Computed values

PtAgAu₂ (Cmmm, no. 65)
functional: DFT-r2SCAN
resistivity–mean free path product along the worst axis: 13.5 ×10⁻¹⁶ Ω m²

Pd₃Hg (I4/mmm, no. 139)
functional: DFT-r2SCAN
resistivity–mean free path product along the worst axis: 18.1 ×10⁻¹⁶ Ω m²

Au₂InAl (P2₁/m, no. 11)
functional: DFT-r2SCAN
resistivity–mean free path product along the worst axis: 19.4 ×10⁻¹⁶ Ω m²

MgRuZn₆ (C2/m, no. 12)
functional: DFT-r2SCAN
resistivity–mean free path product along the worst axis: 26.4 ×10⁻¹⁶ Ω m²

La₃Ag₅ (Fdd2, no. 43)
functional: DFT-r2SCAN
resistivity–mean free path product along the worst axis: 31.3 ×10⁻¹⁶ Ω m²

Sr₂Rh₄BiSb₃ (P4̄m2, no. 115)
functional: DFT-r2SCAN
resistivity–mean free path product along the worst axis: 70.1 ×10⁻¹⁶ Ω m²

YPdZnGe₂ (I4̄m2, no. 119)
functional: DFT-r2SCAN
resistivity–mean free path product along the worst axis: 24.1 ×10⁻¹⁶ Ω m²

NbAg2Zn3 (P4/mmm)
functional: DFT-r2SCAN
resistivity–mean free path product along the worst axis: 13.7 ×10⁻¹⁶ Ω m²

MgRuZn₄ (Immm, no. 71)
functional: DFT-r2SCAN
resistivity–mean free path product along the worst axis: 27.3 ×10⁻¹⁶ Ω m²

La₄BiTe₃ (I4/mmm, no. 139)
functional: r²SCAN+rVV10
resistivity–mean free path product along the worst axis: 22.1 ×10⁻¹⁶ Ω m²

RuAuZn2 (P4/mmm)
functional: DFT-r2SCAN
resistivity–mean free path product along the worst axis: 13.5 ×10⁻¹⁶ Ω m²
transport spin polarization: 7 %

La₄Ir₂Sn₃Ge₂ (C2/m, no. 12)
functional: DFT-r2SCAN
resistivity–mean free path product along the worst axis: 69.7 ×10⁻¹⁶ Ω m²

VFeRh₂ (I4/mmm, no. 139)
functional: DFT-r2SCAN
resistivity–mean free path product along the worst axis: 8.82 ×10⁻¹⁶ Ω m²

Pu2TcAu (P4/mmm)
functional: DFT-r2SCAN
resistivity–mean free path product along the worst axis: 18.3 ×10⁻¹⁶ Ω m²
transport spin polarization: -27 %

La₂Ni₃Ga₄Al (P4̄m2, no. 115)
functional: DFT-r2SCAN
resistivity–mean free path product along the worst axis: 34.7 ×10⁻¹⁶ Ω m²

NiPt₃Al₂ (Cmmm, no. 65)
functional: DFT-r2SCAN
resistivity–mean free path product along the worst axis: 22.4 ×10⁻¹⁶ Ω m²

Ta2NiSi2 (C2/m)
functional: DFT-r2SCAN
resistivity–mean free path product along the worst axis: 53.9 ×10⁻¹⁶ Ω m²

VFeGe (C2/m, no. 12)
functional: DFT-r2SCAN
resistivity–mean free path product along the worst axis: 24.4 ×10⁻¹⁶ Ω m²

La₂Si (Pnma, no. 62)
functional: DFT-r2SCAN
resistivity–mean free path product along the worst axis: 59.3 ×10⁻¹⁶ Ω m²
transport spin polarization: 20 %

Sr₂RhGa₂ (C2/m, no. 12)
functional: DFT-r2SCAN
resistivity–mean free path product along the worst axis: 66.2 ×10⁻¹⁶ Ω m²

TiPd₃Be₂ (P4/mmm, no. 123)
functional: DFT-r2SCAN
resistivity–mean free path product along the worst axis: 23.8 ×10⁻¹⁶ Ω m²

TlPbGeTe₃ (P2₁/m, no. 11)
functional: r²SCAN+rVV10
resistivity–mean free path product along the worst axis: 358 ×10⁻¹⁶ Ω m²

Ti3Ni7 (P-1)
functional: DFT-r2SCAN
resistivity–mean free path product along the worst axis: 25.4 ×10⁻¹⁶ Ω m²

SrAuZn₁₁ (C2/m, no. 12)
functional: DFT-r2SCAN
resistivity–mean free path product along the worst axis: 15.6 ×10⁻¹⁶ Ω m²